DFT results

When ZrCu3 (Pmmn) is calculated with r2SCAN, from the Fermi surface, the average unscreened plasma frequency is 4.11 eV.

We ran r2SCAN+rVV10 on Al<sub>10</sub>Si<sub>2</sub>O<sub>19</sub> (Pm) and found that its D<sub>calc</sub> is 3.04 g/cm³, its ΔE vs. competing phases is 97 meV/atom and its cohesive energy is 6.48 eV atom⁻¹. Experiment gives Al5SiO9.5 (alloy, mullite, Pbam) a density of 3.1 g/cm³ (single crystal, 298 K).